tetragonal Al3GeP2 (space group I-4m2, tetragonal) | DFT-PBEsol | density: 2.79 g/cm³ | energy above competing phases: 96 meV/atom | states at Fermi level: 0.13 per eV per atom
Nb3GaSi5 (space group P3121), (02-21) surface | DFT-r2SCAN | surface energy: 2.06 J/m2
cubic Ga2ZnRu (space group Fm-3m, cubic) | DFT-r2SCAN | volume: 14.1 Å³/atom
tetragonal V5CoLu6O24 (space group I-4, tetragonal) | r2SCAN+U | formation energy: -2.94 eV/atom
tetragonal Pd3Ni (space group P4/nmm, tetragonal) | DFT-r2SCAN | magnetic moment: 0.46 μB/atom
Zr6CoAu2 (space group P-62m) | DFT-r2SCAN | shear modulus: 27 GPa | Young's modulus: 75 GPa
hexagonal boron arsenide(11-24) surface (space group P63mc, hexagonal) | r2SCAN+rVV10 (remark: may be polar) | surface energy: 1.85 J/m2
rhombohedral Sc2CdSeS3 (space group R-3m, rhombohedral) | DFT-r2SCAN | electronic permittivity by r2SCAN: 6.81
Ag2MgSnSe4 (space group I-42m) | DFT-HSE06 | calculated least direct gap: 1.02 eV
monoclinic ScGdRb2O4 (space group P2/c, monoclinic) | an estimate of Ce³⁺'s light (r2SCAN+U ΔSCF and a learned potential's force constants) | estimated Stokes shift of Ce³⁺: 0.31 eV | estimated width of each of Ce³⁺'s two emission bands at 300 K: 247 meV
tetragonal FeMn2N3(001) surface (space group I4/mmm, tetragonal) | DFT-r2SCAN (remark: on (001), O next to Mn, H to N) | energy of H2O's fragments side by side in r2SCAN: -0.37 eV
monoclinic IrLa2O6 (space group P21/c, monoclinic) | harmonic phonons (r2SCAN, with PBEsol+U's Born charges) | lowest optical phonon at Γ (negative if imaginary) by r2SCAN: 72 cm⁻¹ | highest phonon at Γ without the LO shift by r2SCAN: 698 cm⁻¹ | lowest phonon among the waves that double the cell (negative if imaginary) by r2SCAN: 45 cm⁻¹ | most imaginary phonon (negative, or 0 if there is none) by r2SCAN: 0 cm⁻¹ | top of the phonon spectrum by r2SCAN: 698 cm⁻¹ | mean phonon frequency by r2SCAN: 320 cm⁻¹